DFT results

Q: What does HSE06 on r²SCAN geometries give for an O atom (bonded to 2 Ga and 1 Zn; 3.62 Å from the defect) at an O vacancy (charge +2; the missing O was bonded to 2 Ga and 2 Zn; nearest metals Zn at 2.1 Å, Ga at 2.3 Å, Ga at 2.4 Å, Zn at 2.4 Å and Ga at 2.9 Å) in low-density amorphous InGaZnO$_{4}$ (5.53 g/cm³) (remark: such values missed their lab check; a learned potential made the glass)?
A: The nuclear quadrupole coupling constant C_Q of ¹⁷O is 4.95 MHz.